DFT results

compound & symmetry & functional & remark & formation energy [eV atom⁻¹] \\
\hline
AgAuY & I4mm, #107 & RPA@r2SCAN & doubtful: it includes the strain energy of another functional's geometry & -0.63 \\
CaGaZn$_{2}$ & R$\bar{3}$m, #166 & PET-OMAD-S (machine-learned potential) & - & -0.24 \\
LaRu12 & I4/mmm & r²SCAN & - & 0.20 \\
Bi$_{2}$LiNbO$_{6}$ & P2$_{1}$/c, #14 & SevenNet-0 (machine-learned potential) & - & -1.86 \\
Bi$_{4}$O$_{11}$Ta$_{2}$ & P$\bar{1}$, #2 & GGA-PBEsol & - & -2.03 \\
Zr2PtNiSi4 & Pm & AM05 & doubtful: it includes the strain energy of another functional's geometry & -0.59 \\
SrPdSi2 & Cmcm & GGA-PBEsol & - & -0.67 \\
scheelite LuNbO4 & I41/a & BLYP & doubtful: it includes the strain energy of another functional's geometry & -3.29 \\
AlPS$_{2}$Se$_{2}$ & P1, #1 & AM05 & - & -0.44 \\
Ag$_{4}$SrZn & P$\bar{6}$m2, #187 & optB88-vdW & - & -0.21 \\
Cd$_{3}$Pb$_{2}$S$_{6}$Sn & P3m1, #156 & HSE & - & -0.53 \\
AsGaIn$_{4}$Sb$_{4}$ & Imm2, #44 & GGA-PBEsol & - & -0.08 \\